Computed values

* wurtzite aluminum nitride, molybdenum on the aluminum site (Mo_Al), charge -1, spin 2, about C1 symmetry, nucleus: Al with 4 N at 1.86 to 1.91 Å, 3.17 Å from the atom with the most spin: hybrid DFT (HSE06) (remark: the sign means little, as η is near 1) aluminum-27 nuclear quadrupole coupling eQV_zz/h -3.56 MHz, asymmetry parameter η 0.96